Calculated properties

CaPd5Si2 (space group Immm)
functional: r²SCAN
plasma energy ħω_p along a: 3.3 eV
ħω_p,b: 6.0 eV
ħω_p,c: 3.4 eV

DyAgSe2 (space group P212121)
functional: r²SCAN
max. thickness-shear k²: 0.2 %
maximum effective transverse piezoelectric coefficient e31,f: 0.11 C m⁻²
maximum energy harvesting figure of merit: 0.08 GPa